DFT results

compound & space group & case & method & remark & result \\
\hline
intermetallic Ag7Cu2 (100) surface & #2 & 9.6 Å thick film & r2SCAN & doubtful: a label or description may not fit the structure that was computed & DOS within ~0.2 eV of EF 0.313 states/eV per atom \\
intermetallic Fe3Co2Pt4Ni (110) surface & #25 & 8.6 Å thick film & r2SCAN & - & DOS within ~0.2 eV of EF 0.653 states/eV per atom; spin polarisation near the Fermi level -57.49 %; highest spin moment of any atom 3.468 μ_B \\
intermetallic MnPt2Al4 (10-11) surface & #166 & 10.8 Å thick film & LDA & - & DOS within ~0.2 eV of EF 0.574 states/eV per atom; spin polarisation near the Fermi level -59.24 %; highest spin moment of any atom 2.157 μ_B \\
MgLa2Co2 & P4/mbm & (100) surface, 10.9 Å film & HSEsol+SOC & - & DOS within ~0.2 eV of EF 0.524 states/eV per atom \\
cerium osmium silicide (CeOs2Si2) & #139 & - & PBEsol+SOC & - & DOS within ~0.2 eV of EF 1.421 states/eV per atom \\
intermetallic MgCoZn12 (110) surface & #12 & 11.7 Å thick film & PBEsol & - & DOS within ~0.2 eV of EF 0.319 states/eV per atom \\
tungsten rhenium sulfide (WReS4) & #59 & free-standing 2D crystal, 2-layer slab & vdW-DF3-opt2 & - & DOS within ~0.2 eV of EF 0.454 states/eV per atom \\
zirconium oxide (Zr3O) & #167 & - & r2SCAN & - & DOS within ~0.2 eV of EF 0.375 states/eV per atom \\